## MgZn2N2 (P-3m1), (11-20) surface, 5.0 Å film
DFT-PBEsol results
computed band gap: 0.00 eV

## orthorhombic mercury(II) selenide (Pmn2$_{1}$, No. 31)
DFT (LDA) results
computed band gap: 0.26 eV
measured: HgSe (F-43m): band gap = 0.0 eV (zero-gap material)

## cubic AlNiPdRh (F-43m, No. 216), (110) slab, thickness t = 6.3 Å
HSE12s results
computed band gap: 0.00 eV

## trigonal magnesium diiodide (P3m1, No. 156), 2D sheet, N = 4 layers
GW (G₀W₀@r²SCAN) results
computed band gap: 5.75 eV

## Cu3Al (P63/mmc)
hybrid DFT (HSE06) results
computed band gap: 0.00 eV

## monoclinic PtPd$_{4}$Mn (C2/m, No. 12)
r²SCAN+rVV10 results
remark: not the ground state
computed band gap: 0.00 eV

## monoclinic GaAuS$_{2}$ (Cc, No. 9), (010) slab, thickness t = 4.2 Å
hybrid DFT (HSE06) results
computed band gap: 2.69 eV

## Y2Ge2O7 (C2/m)
DD-RSH-CAM results
computed band gap: 7.68 eV

## tetragonal Rh$_{2}$LaSi$_{2}$ (I4/mmm, No. 139), (100) slab, thickness t = 8.2 Å
hybrid DFT (HSE06) results
computed band gap: 0.00 eV

## rhombohedral Al$_{4}$AgCo$_{2}$Ir (R-3m, No. 166), (11-20) slab, thickness t = 6.3 Å
hybrid DFT (HSE06) results
computed band gap: 0.00 eV

## YCo2AlC (Cmcm)
DFT-PBEsol results
computed band gap: 0.00 eV

## hexagonal Zr$_{12}$C$_{6}$AsP$_{2}$Se$_{3}$ (P-62m, No. 189)
DFT (LDA) results
computed band gap: 0.00 eV

## monoclinic ZnSn$_{3}$O$_{4}$ (Pm, No. 6)
hybrid DFT (HSE06) results
computed band gap: 1.25 eV

## orthorhombic FeTi$_{3}$N (Cmcm, No. 63)
hybrid DFT (HSE06) results
computed band gap: 0.00 eV

## triclinic BiCdRbBr$_{5}$Cl (P1, No. 1)
hybrid DFT (HSE06) results
computed band gap: 4.46 eV

## tetragonal RuCr$_{8}$ (I4/mmm, No. 139), (110) slab, thickness t = 18.1 Å
hybrid DFT (HSE06) results
computed band gap: 0.00 eV

## Cu2Ga4S6IBr (P1)
DFT-PBEsol results
remark: doubtful: it relaxed to a cell whose proportions differ from the given one's by over 8%
computed band gap: 0.79 eV

## TaNiSi (R-3m), (10-11) surface, 13.2 Å film
HSEsol results
computed band gap: 0.00 eV

## Mg3RhAg2, (101) film, about 9 Å thick (on the ordered crystal's own axes), with Zn for the outermost Ag
hybrid DFT (HSE06) results
computed band gap: 0.00 eV

## orthorhombic Ti$_{2}$As (Pnma, No. 62)
TM results
computed band gap: 0.00 eV

## PdCu2Sn4 (R-3m), (10-11) surface, 11.0 Å film
DFT (LDA) results
computed band gap: 0.00 eV

## tetragonal IrRb$_{4}$O$_{4}$ (I4/m, No. 87), (100) slab, thickness t = 8.2 Å
hybrid DFT (HSE06) results
remark: not the ground state
computed band gap: 1.14 eV

## monoclinic In$_{5}$NP$_{3}$As (Cm, No. 8), (010) slab, thickness t = 6.1 Å
MS1 results
computed band gap: 1.03 eV

## cubic MoV$_{2}$Ti (Fm-3m, No. 225), (110) slab, thickness t = 4.3 Å
DFT-PBEsol results
computed band gap: 0.00 eV

## tetragonal Ga$_{2}$Ti$_{2}$Y (I4/mmm, No. 139), (100) slab, thickness t = 8.0 Å
SCAN+rVV10 results
computed band gap: 0.00 eV

## monoclinic Ni$_{5}$Pt$_{2}$Fe$_{2}$ (C2/m, No. 12)
MS-B86bl results
computed band gap: 0.00 eV

## orthorhombic PtIr$_{3}$Nb$_{4}$Ca$_{2}$ (Amm2, No. 38)
DFT-PBEsol results
computed band gap: 0.00 eV

## UGe3 (Pm-3m), (111) surface, 4.8 Å film
mBEEF results
computed band gap: 0.00 eV
measured: bulk UGe3 (Pm-3m): band gap = 0 eV (a metal, no gap)

## BaY2S3 (P-3m1), (10-10) surface, 13.8 Å film
DFT (r2SCAN) results
computed band gap: 0.00 eV

## orthorhombic Ga$_{4}$NAs$_{2}$Sb (Fmm2, No. 42)
HSEsol results
computed band gap: 0.96 eV

## Al$_{4}$Rh$_{5}$Zr, slab cut parallel to the (101) plane, thickness ≈ 9 Å, indices referred to the ordered cell, In substituted for the outermost Al
hybrid DFT (HSE06) results
computed band gap: 0.00 eV

## trigonal InPd$_{6}$La$_{2}$ (P-3m1, No. 164), (10-11) slab, thickness t = 7.7 Å
hybrid DFT (HSE06) results
computed band gap: 0.00 eV